Calculated properties

With r²SCAN+rVV10, we obtain for titanium-doped HfO₂, monoclinic P21/c polymorph, 18.8% cation-site doping (stress-free, one quasi-random Hf26Ti6O64 cell) (remark: not checked against measurements) a mean electronic dielectric constant of 4.95.

Calculations on migration of the F interstitial in fcc Ir [Fm3̄m] (path: the lowest for long-range travel) with DFT-r2SCAN (remark: the same calculation in PBEsol missed its lab check) yield a lowest principal component of the activation elastic dipole tensor, transition state minus the orientation average of the ground state (positive if the crystal expands) of -2.8 eV, an intermediate principal value of the saddle-point elastic dipole tensor relative to the orientation-averaged ground state (positive = expansive) of 0.4 eV and a maximum eigenvalue of the elastic dipole difference P_saddle − ⟨Pgs⟩, with ⟨ ⟩ the average over orientations (positive = expansive) of 3.6 eV.

Calculations on the gas-phase dissociative ionization e⁻ + SiMe3Br → SiMe2Br⁺ + CH3 + 2 e⁻ with ωB97M-V//ωB97X-D3(BJ) (remark: not checked against measurements) yield an Eth (thermochemical, 0 K) of 10.56 eV.

With r²SCAN+rVV10, we obtain for MeOH adsorbed on fluorinated anatase TiO2(101), with 5.2 terminal F and 5.2 bridging F per nm² (coverage 0.86 per nm², intact) a shortest bond length between an O atom of the adsorbate and an Ti atom of the surface of 2.18 angstrom, a shortest O-H···F hydrogen bond length, from adsorbate H to acceptor F of 1.76 angstrom, a largest Δd(C-O) on adsorption of 0.024 angstrom, a largest Δd(O-H) on adsorption of 0.015 angstrom and a largest Δd(C-H) on adsorption of -0.006 angstrom.

With ωB97M-V/C-PCM//B3LYP-D4 with no outer waters, we obtain for the aqueous half-reaction [Pt(OH)5(H2O)]⁻ + 2 H⁺ + 2 e⁻ ⇌ [Pt(OH)3(H2O)]⁻ + 2 H2O (remark: the same calculation in ωB97M-V/SMD missed its lab check) an E° vs SHE of 0.92 V.

With DFT-HSE06, we obtain for a near-interface V_O at the 4H-SiC(112̄0)/SiO₂ interface (2.0 Å into the amorphous SiO2 from interface 1, at a site bonded to 2 Si) (remark: one site in one model; one charge is only metastable; the carrier is trapped on other atoms nearby; this method missed its lab check) a position of the 0/-1 charge transition level relative to the valence-band maximum of 4H-SiC of 3.33 eV, a 0/-1 transition level below the CBM of 4H-SiC of -0.19 eV, a defect level (0/-1) above EV of a-SiO₂ of 5.69 eV and a depth of the (0/-1) defect level below the conduction band edge of amorphous SiO₂ of 1.78 eV.

Calculations on TiAl [P4/mmm] (L10 structure, in tension along [001], other stresses relaxed) with RPBE yield a tensile Cauchy stress σ at a strain of 15% of 15.9 GPa and a tensile Cauchy stress σ at a strain of 17.5% of 18.4 GPa.

Calculations on the gas-phase dissociation WOCl4(PMe3)⁻ → WOCl4⁻ + PMe3 with ωB97M-V//ωB97X-D3(BJ) (remark: not checked against measurements; far from the other functionals) yield a ΔE of dissociation at 0 K of 0.68 eV.